compound, symmetry, system, theory, result
beta-NaFeO2-type MgSnN₂, -, N antisite on the Sn site (N_Sn), hybrid DFT (HSE06), transition level above valence band (+1/0) 1.84 eV; transition level below conduction band (+1/0) 0.43 eV
bixbyite In2O3, Ia-3, Al on In's site next to Zn on In's site, hybrid DFT (HSE06), binding energy (positive if they attract) (Al_In(0) + Zn_In(0) → Al_In–Zn_In(0)) 0.29 eV; binding energy (positive if they attract) (Al_In(0) + Zn_In(-1) → Al_In–Zn_In(-1)) 0.01 eV
Cd₃BeTe₄, "I4̄2m, no. 121", "Be-site Al (Al_Be), optimal growth conditions for forming the defect", r2SCAN+rVV10 with HSE06 band edges, formation energy with Fermi level in mid gap 0.00 eV
CuSb₂F₁₂(010) surface, "P1̄, no. 2", "top layer 2 F (out of 6 F), then Sb, 4 F (out of 6 F) and Cu, from the bulk band edges", r2SCAN+rVV10, ionization potential 9.56 eV